Q: What does r2SCAN+rVV10 give for the ligand transfer F* + SiCl(CH3)3 → Cl* + SiF(CH3)3, which hands Cl to a top Ga atom (originally bonded to 5 F) on GaF₃(011̄2) at its fivefold site (lateral cell area of 2.01 nm²)?
A: The zero-point correction to the activation barrier (from the adsorbed state) is -0.02 eV, the zero-point correction to the transition-state energy (relative to the separated reactants) is -0.01 eV and the zero-point correction to the adsorption energy before reaction is 0 eV.

Task: estimate the LDA result for zinc blende GaN with Sr on 16.7% of the cation sites and Si on 16.7% of the cation sites (stress-free, one quasi-random Ga32Sr8Si8N48 cell) (remark: not checked against measurements).
Answer: lattice constant a 4.562 Å

Task: estimate the PBEsol on HSE06 geometries result for Y replacing Ge in quartz-type germanium dioxide (charge +1, spin 1, about C1 symmetry, nucleus: Ge with 4 O at 1.72 to 1.81 Å, 4.04 Å from the atom with the most spin) (remark: a lower, rearranged state exists; the ground state is unsure; the isotropic part lacks core polarization).
Answer: isotropic ⁷³Ge hyperfine coupling a 8.27 MHz and axial ⁷³Ge hyperfine coupling b (A∥ = a + 2b) 0.14 MHz

Q: What does HSE06 give for Sc on Be's site in wurtzite BeO (P63mc) (remark: this method missed its lab check on levels)?
A: The emission width at 300 K (hole capture at charge 0) is 0.82 eV.

Task: estimate the PBEsol ΔSCF on r2SCAN+rVV10 geometries result for an F atom (in F5W; bonded to W; F-W 1.87 Å) of the adsorbed product of the step WF6 → WF5* + F* on clean Pt(111) (coverage 0.94 × 10¹⁴ cm⁻²) (remark: not checked against measurements; the program warned about the relaxation's electronic state; the product may have lower forms; a charge-transfer final state, so the main line may lie higher).
Answer: core-level F 1s binding-energy shift (relative to F bonded to W in gaseous WF6, after adding the adsorbate-free surface's work function) -3.89 eV

Q: What does HSE06 give for the C_Si substitutional defect near the SiO₂-on-4H-SiC polar-face interfaces (model 3) (interface 1 between SiO₂ and the Si face, (0001), of 4H-SiC, site 0.8 Å into the 4H-SiC, bonded to 3 C and 1 O) (remark: one site in one model; its rebonding leaves an atom further out short of a bond; this method missed its lab check)?
A: The effective correlation energy U (charge +1) is -0.40 eV.

Q: What does r2SCAN+rVV10 on rev-vdW-DF2 geometries give for an ordered monolayer of the carboxylic acid C13H26O2 (R-COOH → RCOO* + ½ H2, R = dodecyl) on adsorbate-free TiC(100) (areal density 4.29 nm⁻², 2-molecule supercell) (remark: not checked against measurements)?
A: The reaction energy per molecule (from the uncoated surface and the gas, negative if favourable) is -2.01 eV and the work function of the uncoated surface is 4.55 eV.

Task: estimate the r²SCAN result for Mo2C (Pbcn) (ζ-Fe2N-type structure, axes a < c < b, in shear on (010) along [001], other stresses relaxed).
Answer: distance between the Mo-C neighbours that the load stretches most (at 0% shear strain) 2.127 Å, distance between the Mo-C neighbours that the load stretches most (at 1.4% shear strain) 2.135 Å, distance between the Mo-C neighbours that the load stretches most (at 3.5% shear strain) 2.148 Å, distance between the Mo-C neighbours that the load stretches most (at 7% shear strain) 2.171 Å, distance between the Mo-C neighbours that the load stretches most (at 10.5% shear strain) 2.198 Å and distance between the Mo-C neighbours that the load stretches most (at 14% shear strain) 2.226 Å

Q: What does rev-vdW-DF2 give for the band of the Si-H stretch of SiH bonded to three Si (the lower in wavenumber of 2 such; one mode per cell) at the reacting site after the step Si-H* + Hf(NEt2)4 → Si-Hf(NEt2)3* + HNEt2 on (2×1)-reconstructed Si(100) surface with each dimer atom capped by a single H (lateral cell size 1.2 nm²) (remark: not checked against measurements; the product may have lower forms)?
A: The infrared intensity (per cell, field normal to the surface) is 13 km/mol.

Task: estimate the HISS result for a V_O–H pair near the amorphous Al₂O₃/β-Ga₂O₃(2̄01) heterointerface (3.1 angstroms inside the Al₂O₃ (amorphous) from interface 1) (remark: one site in one model; a lower structure may be missing; the passivant doesn't stay bonded at the defect; includes a wider rearrangement of the stack; its depth differs with its charge; not checked against measurements).
Answer: passivation reaction energy (negative if exothermic) exchanging atoms with H2 molecules (Fermi level at mid-gap of β-Ga2O3) -1.03 eV

Task: estimate the RPBE-D3//r2SCAN+rVV10 result for MgCp2 adsorbed on hydroxylated rutile SnO2(110), with 4.7 terminal OH and 4.7 bridging OH per nm² (0.78 intact molecules per nm²) (remark: not checked against measurements; partly dissociated, with a bond stretched by over 18%; the gap nearly closes, so it's sensitive to the cell and method; depends on the slab's thickness).
Answer: adsorption energy (negative if bound) -1.32 eV

Task: estimate the RPBE//rev-vdW-DF2 result for dissociation of adsorbed H₂ into 2 adsorbed H atoms on Ir(211) at a H precoverage of 9.1 nm⁻² (simulation cell of 1.09 nm² in the surface plane) (remark: a stray imaginary mode, so a lower structure may lie near; the saddle is mainly another motion than the bond's breaking; the clean surface's value is doubtful).
Answer: energy of the transition state less that on the clean surface, both relative to the gas 0.02 eV